First-principles data

polar orthorhombic (Pca21) ZrO2 with La on 12.5% of the cation sites, Si on 6.25% of the cation sites and compensating vacancies on 3.12% of the O sites, stress-free, one quasi-random Zr26La4Si2O62 cell, single domain, axis 1 the long one and 3 along the polarization as counted from fluorite; DFT-PBEsol (remark: not checked against measurements; the polar phase is strongly distorted; functionals disagree widely); piezoelectric constant e33: -2.46 C/m²
amorphous SiO2 capacitor with TiN(001) electrodes and 1.7 excess O atoms per nm², Ti atom (bonded to 5 N at 1.98 to 2.17 Å; in the electrode's outer plane) in a stack; PBEsol ΔSCF on r2SCAN geometries (remark: atoms' shifts narrowly missed their lab check; one small model of the interface); core-level Ti 2p3/2 binding energy (from the Fermi level, calibrated to one measured line): 455.67 eV; core-level Ti 2p binding-energy shift (relative to the mean line inside the electrode): 0.13 eV; initial-state part of the Ti 2p shift (relative to the mean line inside the electrode): 0.16 eV; final-state (screening) part of the Ti 2p shift (relative to the mean line inside the electrode): -0.03 eV
substitutional N on the O site in amorphous In-Ga-O (In:Ga = 1:2), O site originally coordinated by two Ga (1.84, 1.88 Å) and one In (2.17 Å), Fermi level at the CBM, referenced to ½N2 and ½O2; hybrid DFT (HSE06) (remark: a learned potential made the glass; not checked against measurements, and a related check on crystals missed; one site in one model; includes a lasting rearrangement of the glass); formation energy (charge +1): 5.52 eV
N at the Σ13 (431) symmetric tilt boundary with a [-111] tilt axis in bcc molybdenum, with 0.99 solute atoms per square nanometre; DFT (r2SCAN) (remark: this method missed its lab check); segregation energy from its most stable site in bulk Mo (negative if bound) (most stable site): -1.66 eV
Ti_S (inner site) in free-standing monolayer TiS3; r2SCAN+rVV10 with spin–orbit coupling (remark: such values missed their lab check); transition level above valence band (+2/+1): -0.30 eV; transition level below conduction band (+2/+1): 0.81 eV; transition level relative to the vacuum level (+2/+1): -5.88 eV
gaseous NHSiMe3, name: trimethylsilylaminyl radical; ωB97M-V//ωB97X-D3(BJ); adiabatic electron affinity: 1.79 eV
BaBi3 (Pm-3m), relaxed using the r2SCAN functional; r2SCAN + Boltzmann transport with a constant mean free path (remark: not checked against measurements; without dispersion, so weakly bound layers or chains may lie too far apart; the lattice has imaginary phonons at 295 K in one or more functionals); transverse orbital magnetoresistance Δρ/ρ (averaged over three axes, with field times mean free path at 100 T nm): 2.1 %; transverse orbital magnetoresistance Δρ/ρ (averaged over three axes, with field times mean free path at 1000 T nm): 45 %; longitudinal orbital magnetoresistance Δρ/ρ (averaged over three axes, with field times mean free path at 100 T nm): 0.89 %; longitudinal orbital magnetoresistance Δρ/ρ (averaged over three axes, with field times mean free path at 1000 T nm): 15 %
β-Si3N4(0001) with 6.0 NH2 and 6.0 NH per nm², etch step (*N)2(*NH)SiF + HF(g) → (*N)2SiF2···*NH2 (HF adding across the Si-N back bond (to *NH); biaxially strained by -4%), 1.38 nm² cell; r2SCAN+rVV10 (remark: charges from the smooth valence density); total Bader charge of the atoms that came from the gas (at the transition state): -0.24 e; total Bader charge of the atoms that came from the gas (with the products adsorbed): -0.37 e
gas-phase ion-pair formation e⁻ + InMeEt → InEt⁺ + CH3⁻ + e⁻; PBE0-D3(BJ)//ωB97X-D3(BJ) (remark: not checked against measurements); thermochemical threshold energy at 0 K: 8.07 eV
CaPd2P2 (I4/mmm), (001)-oriented single crystal, current in the (001) plane at 90° to [100], completely diffuse boundary scattering at the surfaces; r2SCAN + a Boltzmann size-effect model (remark: not checked against measurements; its bulk resistivity comes from a calculation that missed its lab check); square-wire resistivity at 295 K (5 nm wide): 66.1 μΩ cm; square-wire resistivity at 295 K (10 nm wide): 48.8 μΩ cm; square-wire resistivity at 295 K (20 nm wide): 39.7 μΩ cm
an isolated pair of neutral Ne and Cd atoms, lowest electronic state found, relative to the separate atoms; scalar-relativistic PBE0 (remark: not checked against measurements); interaction energy (0.5 Å apart): 953.6 eV; interaction energy (0.6 Å apart): 536.7 eV; interaction energy (0.7 Å apart): 320.1 eV; interaction energy (0.8 Å apart): 200.0 eV; interaction energy (0.9 Å apart): 129.6 eV; interaction energy (1 Å apart): 85.67 eV
the gas-phase dissociative electron attachment e⁻ + HfF2(NMe2)2 → HfF(NMe2)2⁻ + F; B2GP-PLYP-D3(BJ)//ωB97X-D3(BJ) (remark: not checked against measurements); thermochemical threshold energy at 0 K: 6.57 eV
amorphous In-Ga-Zn oxide (In:Ga:Zn = 1:3:2), Ga atom (bonded to 5 O; 3.86 Å from the defect) at interstitial H (charge -1; as a hydroxyl; nearest metals Zn at 2.4 Å, Zn at 2.5 Å, Zn at 2.8 Å, In at 2.9 Å and Ga at 2.9 Å); DFT (r2SCAN) (remark: not checked against measurements; a learned potential made the glass; metals trap two of the electrons, and in HSE06 such forms are almost never as stable as charge +1; without the cell's charged background, about 0.2 eV higher per unit of positive charge; with the core hole its sign may differ); initial-state Ga 1s binding-energy shift (relative to its element's mean in the defect-free film): -0.68 eV; initial-state Ga 1s binding-energy shift (relative to the same atom without the defect): -0.09 eV
low-density a-InGaZnO4 (ρ = 5.24 g/cm³), O atom (bonded to 2 In and 1 Ga; 3.65 Å from the defect) at an O vacancy (charge 0; the missing O was bonded to 1 In and 3 Zn; nearest metals Zn at 1.8 Å, In at 1.9 Å, Zn at 2.3 Å and Zn at 2.7 Å); LAK on r2SCAN geometries (remark: such values missed their lab check; a learned potential made the glass); quadrupole coupling C_Q of ¹⁷O: 4.70 MHz
wurtzite AlN, Zn-on-Al substitution adjacent to an O-on-N substitution, ground-state structure at each charge state q; hybrid DFT (HSE06) (remark: not checked against measurements); lowest principal value of the elastic dipole (positive if it expands the crystal) (charge 0): 3.3 eV; middle principal value of the elastic dipole (positive if it expands the crystal) (charge 0): 3.4 eV; highest principal value of the elastic dipole (positive if it expands the crystal) (charge 0): 4.4 eV
bare Cu(111) slab, reaction MoCp2H2 → C10H11Mo* + H* (by C-H scission; MoCp2H2 = bis(cyclopentadienyl)dihydridomolybdenum), 0.88 nm² supercell; optB88-vdW//r2SCAN+rVV10 (remark: not checked against measurements); reaction energy (from the separated reactants to the adsorbed products): -1.09 eV